B11 TiAg in P4/nmm, Na atom occupying a Ti lattice site, 1 of 16 replaced
functional: HSE06
average DOS within approximately ±0.4 eV of the Fermi level: 0.366 states/eV per atom

monoclinic OsHBr$_{6}$ in C2/m
functional: rev-vdW-DF2
average DOS within approximately ±0.4 eV of the Fermi level: 0.612 states/eV per atom
spin polarisation of the electronic states near the Fermi level: -9.99 %
highest spin moment of any atom: 1.478 Bohr magnetons

cubic V$_{6}$RuPd in Pm-3
functional: HSE06
average DOS within approximately ±0.4 eV of the Fermi level: 0.580 states/eV per atom

tetragonal Sc$_{3}$RhGa$_{2}$ in P4/mmm, neutral Sc on the Ga site, cell size N$_{atoms}$ = 24
functional: HISS
average DOS within approximately ±0.4 eV of the Fermi level: 0.516 states/eV per atom

hexagonal Zr$_{5}$Pb$_{3}$As in P6$_{3}$/mcm, neutral vacancy on the Pb sublattice, cell size N$_{atoms}$ = 36
functional: HSE06
average DOS within approximately ±0.4 eV of the Fermi level: 0.499 states/eV per atom

rhombohedral W$_{5}$Mo$_{3}$ in R32
functional: HISS
average DOS within approximately ±0.4 eV of the Fermi level: 0.279 states/eV per atom

Zr3AlN in Cmcm, Hf substituting for Zr (14-fold site), 16.7% Hf
functional: r2SCAN
average DOS within approximately ±0.4 eV of the Fermi level: 0.531 states/eV per atom

Pt8Ag4Se15S in Pm
functional: GFN1-xTB (tight binding)
average DOS within approximately ±0.4 eV of the Fermi level: 0.491 states/eV per atom

tetragonal Sr$_{2}$Pt$_{3}$Al$_{4}$Ge in P-4m2
functional: PBEsol
average DOS within approximately ±0.4 eV of the Fermi level: 0.485 states/eV per atom

SnSb$_{3}$Te$_{6}$, ultrathin sheet
functional: r2SCAN+D3(BJ)-ATM
remark: doubtful
average DOS within approximately ±0.4 eV of the Fermi level: 0.340 states/eV per atom

hexagonal Nb$_{4}$AlC$_{2}$As in P-6m2
functional: LAK
average DOS within approximately ±0.4 eV of the Fermi level: 0.349 states/eV per atom

W2TiMoSe8 in Pmm2, P substituting for Se (next to 1 Ti and 2 W), 1 in 16
functional: r2SCAN
remark: doubtful: the average over energy may be far from the value at the Fermi level itself, and can even change the other way
average DOS within approximately ±0.4 eV of the Fermi level: 0.304 states/eV per atom

tetragonal Pt$_{2}$CuZn in I4/mmm
functional: HSE06
average DOS within approximately ±0.4 eV of the Fermi level: 0.266 states/eV per atom

monoclinic TiRu$_{3}$O$_{8}$ in P2/m, neutral vacancy on the O sublattice (site 4 of 4), cell size N$_{atoms}$ = 48
functional: r2SCAN+D3(BJ)-ATM
average DOS within approximately ±0.4 eV of the Fermi level: 0.578 states/eV per atom

trigonal Pd$_{2}$In$_{3}$ in P-3m1, Re atom occupying a Pd lattice site, 1 of 12 replaced
functional: r2SCAN+SOC
remark: doubtful
average DOS within approximately ±0.4 eV of the Fermi level: 0.327 states/eV per atom

tetragonal TaNb$_{6}$ in I4/mmm, neutral Ta on the Nb site (site 2 of 3), cell size N$_{atoms}$ = 35
functional: OFR2
average DOS within approximately ±0.4 eV of the Fermi level: 1.429 states/eV per atom

Ru3NiAl6 in Amm2, neutral Al vacancy (site 2 of 6), 30-atom cell
functional: r2SCAN-L
remark: doubtful: the average over energy may be far from the value at the Fermi level itself, and can even change the other way
average DOS within approximately ±0.4 eV of the Fermi level: 0.370 states/eV per atom

permingeatite (Cu$_{3}$SbSe$_{4}$), Na atom occupying a Sb lattice site, 1 of 4 replaced
functional: HSE12s
average DOS within approximately ±0.4 eV of the Fermi level: 0.343 states/eV per atom

cubic PdAl in P2$_{1}$3, Co atom occupying an Al lattice site, 1 of 16 replaced
functional: r2SCAN+rVV10
average DOS within approximately ±0.4 eV of the Fermi level: 0.310 states/eV per atom
spin polarisation of the electronic states near the Fermi level: -0.88 %
total spin magnetic moment of the cell: 2.317 Bohr magnetons
highest spin moment of any atom: 2.230 Bohr magnetons

monoclinic Ni$_{5}$Al$_{2}$Ge in C2/m, Cu atom occupying an Al lattice site, 1 of 8 replaced
functional: HSE06
average DOS within approximately ±0.4 eV of the Fermi level: 0.312 states/eV per atom

aluminum, neutral interstitial N, cell size N$_{atoms}$ = 27
functional: r2SCAN
remark: doubtful: the k-mesh, or the interpolation on it, may be too coarse
average DOS within approximately ±0.4 eV of the Fermi level: 0.348 states/eV per atom

monoclinic Ta$_{4}$Nb$_{4}$AsP$_{7}$ in Cm, Mo atom occupying a Ta lattice site (site 2 of 4), 1 of 8 replaced
functional: HISS
average DOS within approximately ±0.4 eV of the Fermi level: 0.202 states/eV per atom

trigonal TiPt$_{2}$SSe$_{5}$ in P3m1, I atom occupying a S lattice site, 1 of 4 replaced
functional: LDA
average DOS within approximately ±0.4 eV of the Fermi level: 0.404 states/eV per atom

Sc2AgGa in Fm-3m, neutral C interstitial, 32-atom cell
functional: r2SCAN+SOC
average DOS within approximately ±0.4 eV of the Fermi level: 0.637 states/eV per atom

orthorhombic Zr$_{3}$Ga$_{5}$ in Cmcm
functional: HSE06
average DOS within approximately ±0.4 eV of the Fermi level: 0.300 states/eV per atom

Ta2N in P-31m
functional: optPBE-vdW
average DOS within approximately ±0.4 eV of the Fermi level: 0.380 states/eV per atom

hexagonal manganese diboride in P6/mmm, F atom occupying a B lattice site, 1 of 16 replaced
functional: r2SCAN
average DOS within approximately ±0.4 eV of the Fermi level: 0.244 states/eV per atom
spin polarisation of the electronic states near the Fermi level: 9.23 %
total spin magnetic moment of the cell: 2.42 Bohr magnetons
highest spin moment of any atom: 3.417 Bohr magnetons

triclinic Sr$_{3}$Zn$_{3}$Ga in P-1, Al atom occupying a Zn lattice site (next to 2 Zn), 1 of 12 replaced
functional: r2SCAN+SOC
average DOS within approximately ±0.4 eV of the Fermi level: 0.616 states/eV per atom

tetragonal Ru$_{3}$CoNi$_{2}$Al$_{6}$ in I4/mmm
functional: r2SCAN
average DOS within approximately ±0.4 eV of the Fermi level: 0.236 states/eV per atom

tetragonal Cu$_{3}$SiTe$_{4}$ in I-42m
functional: HSE06
average DOS within approximately ±0.4 eV of the Fermi level: 0.393 states/eV per atom

tetragonal UAsS in I4/mmm, neutral vacancy on the As sublattice, cell size N$_{atoms}$ = 30
functional: HSE06
remark: doubtful: the cells may be in different spin or electronic states, so their differences needn't come from the stated change
average DOS within approximately ±0.4 eV of the Fermi level: 0.301 states/eV per atom
spin polarisation of the electronic states near the Fermi level: 41.39 %
total spin magnetic moment of the cell: 24.57 Bohr magnetons
highest spin moment of any atom: 2.337 Bohr magnetons

monoclinic InGa$_{2}$AlAs$_{4}$ in C2/m, neutral As on the Ga site, cell size N$_{atoms}$ = 32
functional: r2SCAN
average DOS within approximately ±0.4 eV of the Fermi level: 0.321 states/eV per atom